crystal; space group; functional; remark; result
Cr₂Rh₉Cu; P4/mmm, No. 123; r2SCAN meta-GGA; metallic, and in good metals electrons carry most of the heat; "bulk modulus divided by modulus of rigidity 1.81; vl 6.08 km s⁻¹; shear wave velocity 3.43 km s⁻¹; Debye-averaged speed of sound 3.82 km s⁻¹; Debye temperature 478 K; theoretical minimum κL 1.3 W/(m K)"
InMoSbO₆; P4₂nm, No. 102; r2SCAN shifted to the HSE06 gap; -; "calculated onset–gap separation (E_onset − E_gap) 0.13 eV; threshold energy for direct absorption of 10 per micrometer 2.08 eV; α at 589 nm (direct transitions only) 16 per μm; ideal solar cell efficiency for a 0.5 μm thick absorber with direct absorption only 17.0 %"